{"formula": "ordered In0.5Al0.5P0.5Sb0.5", "sg": "Pmm2, orthorhombic", "xc": "SevenNet-l3i5 (machine-learned potential)", "energy of formation [eV per atom]": -0.3}
{"formula": "Ga3Au", "sg": "Amm2, orthorhombic", "xc": "GGA-PBEsol", "energy of formation [eV per atom]": -0.1}
{"formula": "AgLiSiO3", "sg": "Pmm2, orthorhombic", "xc": "MACE-MPA-0 (machine-learned potential)", "energy of formation [eV per atom]": -2.0}
{"formula": "CdSnGe2O7", "sg": "C2", "xc": "vdW-DF-C09", "energy of formation [eV per atom]": -1.6}
{"formula": "ReMoSSe3", "sg": "P3m1, trigonal", "xc": "SCAN", "remark": "doubtful: it includes the strain energy of another functional's geometry", "energy of formation [eV per atom]": -0.4}
{"formula": "In2AuSb2", "sg": "P-3m1, trigonal", "xc": "GGA-PBE", "energy of formation [eV per atom]": 0.1}
{"formula": "PbTlI2Br", "sg": "Pmmm, orthorhombic", "xc": "GGA-PBEsol", "energy of formation [eV per atom]": -0.7}
{"formula": "ordered Hg0.5Zn0.5S0.5Te0.5", "sg": "P3m1, trigonal", "xc": "DFT-LDA", "energy of formation [eV per atom]": -0.3}